compound, system, method, remark, ΔG_rxn at 25 °C [kJ/mol]
solution-phase reaction CH3C(O)OOH + SiHF2(OH) → CH3COOH + SiF2(OH)2 (solvent: water), "in pure water, 1 M undissociated molecules, continuum solvation only", ωB97M-V/C-PCM//B3LYP-D4, checked against only a few measurements, -442.7